Computed values

ZrPtSe2Te2 [P3m1], neutral Zr vacancy (next to 6 Se), 36-atom cell, from the pure elements
functional: MACE-MPA-0 (machine-learned potential)
remark: doubtful: it includes the strain energy of another functional's geometry
formation energy: 5.34 eV

NiHfP2 [P4/nmm], neutral C interstitial, 32-atom cell, from the pure elements
functional: PBEsol
formation energy: 3.45 eV

LaSc₂BiO₆ [Pmm2], neutral vacancy on the Sc sublattice, 30-atom supercell, elemental reference states
functional: HSE06
formation energy: 12.72 eV

In₃GaAl₂As₆ [Cm], neutral antisite Ga on the Al sublattice (site 1 of 2), 36-atom supercell, elemental reference states
functional: MACE-MPA-0 (machine-learned potential)
formation energy: 0.26 eV

Zr₂NbPt₉ [P4/mmm], neutral antisite Nb on the Zr sublattice, 24-atom supercell, elemental reference states
functional: PBEsol
formation energy: 2.12 eV

TaNi₂Al₃ [P4/mmm], neutral vacancy on the Ni sublattice, 24-atom supercell, elemental reference states
functional: BEEF-vdW
remark: doubtful: it includes the strain energy of another functional's geometry
formation energy: 1.19 eV

CaNiGa₄ [Pmma], neutral vacancy on the Ga sublattice (next to 2 Ca, 8 Ga and 2 Ni), 24-atom supercell, elemental reference states
functional: PET-OMat-S (machine-learned potential)
formation energy: 0.45 eV

VW₂TaS₈ [P3m1], neutral vacancy on the S sublattice (site 2 of 8), 36-atom supercell, elemental reference states
functional: rVV10
formation energy: 1.32 eV

ordered GaSe₀.₇₅S₀.₂₅ [P6̄m2], neutral vacancy on the Se sublattice (site 1 of 3), 48-atom supercell, elemental reference states
functional: r2SCAN+D3(BJ)-ATM
formation energy: 3.10 eV

Y₃Pd₃Ag₂ [P6₃/mcm], neutral antisite Ag on the Y sublattice, 32-atom supercell, elemental reference states
functional: PBEsol
formation energy: 1.37 eV

Ti₄TaC₄ [I4/m], neutral vacancy on the Ta sublattice, 36-atom supercell, elemental reference states
functional: r2SCAN+SOC
remark: doubtful: it includes the strain energy of another functional's geometry
formation energy: 4.64 eV

NiAs-type nickel polonide, neutral vacancy on the Po sublattice, supercell size: 32 atoms, chemical potential limit: Ni-rich
functional: r2SCAN+rVV10
formation energy: 1.85 eV

NaGaAs [C2/m], neutral Ga-on-As antisite, 36-atom cell, from the pure elements
functional: HSE06
remark: doubtful: it includes the strain energy of another functional's geometry
formation energy: 2.33 eV

TiMo3STe7 [Pm], neutral Mo-on-Te antisite (site 4 of 7), 24-atom cell, from the pure elements
functional: r2SCAN+rVV10
formation energy: 4.23 eV

Mg₂Sc₆C [Fm3̄m], neutral interstitial N atom, 36-atom supercell, elemental reference states
functional: AM05
remark: doubtful: it includes the strain energy of another functional's geometry
formation energy: -4.01 eV

Si8CGe7 [Pmm2], neutral Si vacancy (site 2 of 6), 32-atom cell, from the pure elements
functional: r2SCAN+D3(BJ)-ATM+SOC
remark: doubtful: it includes the strain energy of another functional's geometry
formation energy: 2.55 eV

SnSi₃C₂Ge₂ [C2], neutral vacancy on the Sn sublattice, 32-atom supercell, elemental reference states
functional: PBEsol
remark: doubtful
formation energy: 2.14 eV

WMoGeSi3 [P4mm], neutral Mo-on-W antisite, 24-atom cell, from the pure elements
functional: optB88-vdW
remark: doubtful: it includes the strain energy of another functional's geometry
formation energy: -0.48 eV

ScZrSnC [P3̄m1], neutral vacancy on the C sublattice (next to 6 Zr), 32-atom supercell, elemental reference states
functional: PET-OMat-S (machine-learned potential)
formation energy: 3.07 eV

GaAl₅As₆ [P2], neutral interstitial As, 24-atom supercell, elemental reference states
functional: r2SCAN
formation energy: 3.89 eV

TaSn₃SSe₇ [Pm], neutral interstitial O atom, 24-atom supercell, elemental reference states
functional: r2SCAN+D3(BJ)-ATM
formation energy: -1.20 eV

LiSr2AgO4 [P4/mmm], neutral Ag-on-Li antisite, 32-atom cell, from the pure elements
functional: HSE06
remark: doubtful: it includes the strain energy of another functional's geometry
formation energy: 3.53 eV

TiV₃O₆ [R3m], neutral interstitial C atom, 30-atom supercell, elemental reference states
functional: PBEsol
remark: doubtful
formation energy: 5.03 eV

Mg2Cd2S3Se [Cm], neutral Mg vacancy (next to 4 S), 32-atom cell, from the pure elements
functional: LDA
remark: doubtful: it includes the strain energy of another functional's geometry
formation energy: 5.99 eV